At the r2SCAN level, the rhodium aluminum arsenide Rh$_5$Al$_2$As (Pbam) shows an absorption cross section per particle volume (C$_{abs}$/V) for a small sphere immersed in water, 400 to 700 nm of 13 μm²/μm³ and an absorption cross section per particle volume (C$_{abs}$/V) for a small sphere immersed in water, 700 to 1350 nm of 4.0 μm²/μm³.
At the r²SCAN+rVV10 level, AuSb$_2$H$_4$F$_{16}$ (P$\bar{1}$) shows a m*$_{DOS}$ (electrons) of 11 m_0, an effective density of states at the conduction band edge at room temperature of 9.4e+20 cm⁻³, a ΔE to next CB (same spin) of 2.05 eV, a spin splitting between the conduction band edges of 1.98 eV, an effective hole mass of 26 m_0 and a valence band DOS mass of 11 m_0.
According to r2SCAN, NiInSn intermetallic (F$\bar{4}$3m) has a wavelength at the reflectance minimum of 720 nm and a reflectivity at the dip of 40 %.
According to HSE06, C18H18OSi (P21) has a computed direct band gap of 4.00 eV and a computed band gap with SOC of 3.97 eV.
According to r2SCAN, Cr$_2$NiRh$_5$ intermetallic (I4/mmm) has a resistivity × MFP, worst axis of 6.07 ×10⁻¹⁶ Ω m² and a charge-current spin polarization P$_j$ of 37 %.
According to HSE06, Tl5USe4 (#12) has a computed band gap of 0.0 eV.
At the r2SCAN level, Sc2Zr8O19 (P-4m2) shows a mean net atomic charge of Sc from Bader analysis of 2.09 e, a mean net atomic charge of Zr from Bader analysis of 2.71 e and a mean net atomic charge of O from Bader analysis of -1.36 e.
According to r2SCAN, Sc$_2$MgHf$_2$ intermetallic (R$\bar{3}$m) has a total magnetic moment per atom of 0.0 μ_B/atom.
At the r2SCAN level, Zr$_3$Rh$_2$CuAl$_3$ intermetallic (P$\bar{6}$2m) shows a computed band gap of 0.0 eV.
At the r2SCAN level, Li$_2$Ti$_2$Ir$_2$GaSi (P$\bar{4}$m2) shows a Ti 3d partial density of states at the Fermi level per eV per Ti atom of 2.04, an Ir 5d partial density of states at the Fermi level per eV per Ir atom of 0.54, a Ga 4s partial density of states at the Fermi level per eV per Ga atom of 0.016, a Ga 4p partial density of states at the Fermi level per eV per Ga atom of 1.07 and a Si 3p partial density of states at the Fermi level per eV per Si atom of 0.61.
According to r2SCAN, Ag$_8$Au intermetallic (I4/mmm) has a modulus of rigidity of 29.8 GPa, a modulus of elasticity in tension of 82.0 GPa, a ν of 0.37, a ρ of 11.3 g/cm³, an incompressibility K of 109 GPa and a universal anisotropy index A^U of 1.3.
At the r2SCAN level, Zr3Co2PtAl3 (P-62m) shows a density of states at the Fermi energy of 0.50 per eV per atom.